At the the Bethe-Salpeter equation for an X-ray absorption spectrum (on r2SCAN's bands) level, Cs2LiAlF6 (P-3m1) shows a cross-section at the first peak of the Li K edge by the Bethe-Salpeter equation of 8.600 Mb. According to the Bethe-Salpeter equation for an X-ray absorption spectrum (on r2SCAN's bands), cubic Rb₂LiIrH₆ (Fm-3m, cubic) has a cross-section at the first peak of the Li K edge by the Bethe-Salpeter equation of 19.14 Mb. At the the Bethe-Salpeter equation for an X-ray absorption spectrum (on r2SCAN's bands) level, orthorhombic Li(NH₃)I (Cmc2₁, orthorhombic) shows a cross-section at the first peak of the Li K edge by the Bethe-Salpeter equation of 15.18 Mb.